With r2SCAN meta-GGA, we obtain for Al2 Cr1 Mn1 Rh4 (space group P4/mmm) a bulk modulus K of 202 GPa.
With r2SCAN meta-GGA, we obtain for Cu1 O12 P2 Rb2 V2 (space group P2_1/c) a bulk modulus K of 41 GPa.